Simulation summary

Compound; Symmetry; Case; Functional; Electron affinity χ [eV]
thiospinel CoRh2S4; Fd-3m; (100) surface, ending in Co over 2 S, from the bulk band edges; r²SCAN; 5.09
CuMn(PO4)2; P2_1/m, no. 11; (010) slab, terminated by O over O, CuMnP2O4 and 2 O, from the bulk band edges; r²SCAN; 7.18
orthorhombic Ca2Si; Pnma, no. 62; (001) slab, terminated by Ca over Si, from the bulk band edges; HSE06; 1.95
Bi2S6O21; P-1, no. 2; (10-1) slab, terminated by O over O (out of S2O2), O, O, S2O (out of S2O2) and 2 O, from the bulk band edges; HSE06; 3.73
inverse perovskite Ba3SiO; -; (010) slab, terminated by half a layer of Ba over BaSi, from the bulk band edges; HSE06; 1.56
C7H3AgN2O6; P2_1/c, no. 14; (001) slab, terminated by O over Ag, from the bulk band edges; HSE06; 4.62
Cu3NbTe3Se; R3m; (10-11) surface, ending in half a plane of Cu over 2 Te, from the bulk band edges; HSE06; 3.10
Li3SrMnN3; R-3, no. 148; (10-11) slab, terminated by Li over N, from the bulk band edges; r²SCAN; 0.64
C8H40N4O16P4; P21/c; (011) surface, ending in H (out of 4 H) over CH2 (out of CH3O2), H (out of HN), half a plane of H, H, C, N (out of HN), HO2 (out of CH3O2), 2 H, H, 3 H (out of 4 H) and CO, from the bulk band edges; r²SCAN+rVV10; -0.39
CrN2; P6_3/mmc, no. 194; (10-10) slab, terminated by Cr over 4 N, from the bulk band edges; HSE06; 3.53
Tl2Hg3S4; C2/c, no. 15; (20-1) slab, terminated by S over Hg and Tl, from the bulk band edges; r²SCAN+rVV10; 3.96
Mo2Se3S; P-6m2; (0001) surface, ending in Se over Mo, Se, Se, Mo, Se and Se, from the bulk band edges; HSE06; 4.72